When FeIr2Rh [I-4m2] is calculated with DFT-r2SCAN, the a is 3.801 Å, the cell length c is 7.566 Å, the calculated density is 16.50 g/cm^3, the ⟨dNN⟩ is 2.681 Å, the shortest Rh nearest-neighbour distance is 2.681 Å and the distance from Rh to its farthest first-shell neighbor is 2.688 Å.
We ran DFT-r2SCAN on monoclinic Rh5Zr [P2/m] and found that its a is 3.878 Å, its b-axis lattice constant is 3.879 Å, its cell length c is 6.195 Å, its calculated density is 11.36 g/cm^3, its ⟨dNN⟩ is 2.700 Å and its average bond length from Zr to its 12 closest atoms is 2.773 Å.
We ran DFT-r2SCAN on tetragonal AgRb5O2Te [P4/mmm] and found that its a is 5.657 Å, its cell length c is 9.599 Å, its calculated density is 3.756 g/cm^3, its ⟨dNN⟩ is 2.663 Å and its average bond length from Rb to its 2 closest atoms is 2.832 Å.
Experimentally, Sn (alpha, Fd-3m) at ambient pressure has a = 6.489 Å. Experimentally, Sn (grey, diamond, Fd-3m) at ambient pressure has a density of 5.75 g/cm³ (298 K). When α-Sn [Fd-3m] (at 1 GPa) is calculated with DFT-r2SCAN, the a is 6.520 Å, the calculated density is 5.690 g/cm^3, the ⟨dNN⟩ is 2.823 Å, the shortest Sn nearest-neighbour distance is 2.823 Å, the distance from Sn to its farthest first-shell neighbor is 2.823 Å and the relative change in volume ΔV/V0 is -2.181 %.
We ran DFT-r2SCAN on Na2Pb2S3 [C2/m] (-0.75% uniaxial strain along [001]) and found that its a is 14.04 Å, its b-axis lattice constant is 4.311 Å, its cell length c is 7.040 Å, its calculated density is 4.613 g/cm^3, its ⟨dNN⟩ is 2.681 Å and its shortest S nearest-neighbour distance is 2.666 Å.
When Na2TiTeO6 [R-3] is calculated with DFT-HSE06, the a is 5.359 Å, the cell length c is 13.18 Å, the calculated density is 4.827 g/cm^3 and the ⟨dNN⟩ is 1.998 Å.
When rhombohedral ordered SnS1.75Se0.25 [R3m] (at 1.5 GPa) is calculated with DFT-r2SCAN, the a is 7.370 Å, the cell length c is 17.87 Å, the calculated density is 4.610 g/cm^3, the ⟨dNN⟩ is 2.576 Å, the shortest Se nearest-neighbour distance is 2.677 Å and the distance from Se to its farthest first-shell neighbor is 2.677 Å.
When tetragonal ZnAgCaSi2 [I-4m2] is calculated with DFT-r2SCAN, the a is 4.190 Å, the cell length c is 10.48 Å, the calculated density is 4.865 g/cm^3, the ⟨dNN⟩ is 2.583 Å, the shortest Ca nearest-neighbour distance is 3.180 Å and the distance from Ca to its farthest first-shell neighbor is 3.354 Å.
When SiBr4 (cubic, Pa-3) is measured, the density is 3.292 g/cm³ (194 K). When SiBr4 [I-42m] is calculated with HSE06+D3, the a is 5.936 Å, the cell length c is 10.68 Å, the calculated density is 3.068 g/cm^3, the ⟨dNN⟩ is 2.190 Å, the shortest Br nearest-neighbour distance is 2.190 Å and the distance from Br to its farthest first-shell neighbor is 2.190 Å.
We ran DFT-r2SCAN on Ga2Al2PAs3 [Cm] and found that its a is 14.75 Å, its b-axis lattice constant is 3.964 Å, its cell length c is 6.864 Å, its calculated density is 4.199 g/cm^3, its ⟨dNN⟩ is 2.414 Å and its lattice parameter β (conventional cell) is 117.7 deg.
We ran DFT-r2SCAN on monoclinic Ba4PN [P2/m] and found that its a is 7.596 Å, its b-axis lattice constant is 4.315 Å, its cell length c is 8.134 Å, its calculated density is 3.821 g/cm^3, its ⟨dNN⟩ is 2.867 Å and its lattice parameter β (conventional cell) is 104.4 deg.
We ran r2SCAN+rVV10 on Hf3Pt2SSe9 [P3m1] (+1% uniaxial strain along [1-100]) and found that its a is 3.744 Å, its cell length c is 29.47 Å, its calculated density is 7.789 g/cm^3, its ⟨dNN⟩ is 2.588 Å, its shortest Hf nearest-neighbour distance is 2.550 Å and its distance from Hf to its farthest first-shell neighbor is 2.685 Å.